DFT results

formula; case; method; remark; log10 of the first-order rate constant for molecular desorption in s⁻¹ at 150 °C
amorphous SiO2 with 4.1 OH per nm²; "tetrakis(ethylmethylamido)hafnium adsorbed on a full inhibitor layer of bis(dimethylamino)dimethylsilane (bound by SiMe2(NMe2)2 + H* → SiC4H12N* + C2H7N; 2.1 per nm²), 1.45 nm² cell"; transition-state theory on HSE06-D3(BJ)//r2SCAN+rVV10; "not checked against measurements; one patch of a glass that a learned potential made; the slab has a lower form; with estimated vibrations"; 11.6
Cu(111) (clean surface); "(diisopropylamino)silane adsorbed on a full inhibitor layer of butanethiol (bound by BuSH → C4H9S* + ½ H2; 6.1 per nm²), in-plane cell area 1.48 nm²"; transition-state theory on optB88-vdW//r2SCAN+rVV10; "not checked against measurements; with estimated vibrations"; 12.5